r2SCAN meta-GGA run on Si_Al at the coincidence-site-lattice interface between Al-terminated θ-CuAl2(001) and N-terminated WC-type TaN(0001), most stable solute position, Γ = 1/1.08 atoms/nm², 3:15 interface supercell, twisted by 15°, TaN lattice strained 0.1% and -3.7% (remark: an idealized interface, with no sites tried inside the TaN) finished: d_min(Si-Cu) at the Si solute = 2.37 Å, d_min(Si-Al) at the Si solute = 2.40 Å, Bader charge of the silicon solute = -0.97 e, Voronoi polyhedral volume of the Si solute atom = 13.4 Å3